Computed values

r²SCAN+rVV10 predicts that trichloro(cyclopentadienyl)hafnium adsorbed on a full inhibitor layer of butanethiol (bound by BuSH + OH* → C4H9S* + H2O; 3.3 per nm²) on amorphous HfO2 with 6.7 OH per nm² (1.19 nm² cell) (remark: not checked against measurements; includes a rearrangement of the surface; one patch of a glass that a learned potential made) has a molecular adsorption energy (negative if bound) of -1.32 eV.